LaAuO3 in P21/m, #11 was studied in PBEsol+D3(BJ), where its calculated band gap E_g equals 1.69 eV. NaLi2Bi in Immm, #71 was studied in HSE06 hybrid DFT, where its calculated band gap E_g equals 0.82 eV. Within WC, ScHfRuCo in F-43m, #216 is found to have a calculated band gap E_g of 0.00 eV. TeS2 in R-3m, #166 (-3% biaxial strain in the (0001) plane) was studied in DD-PBE0 (remark: doubtful: the step to a band edge, which was taken from another method's bands, may not hold here), where its calculated band gap E_g equals 0.98 eV.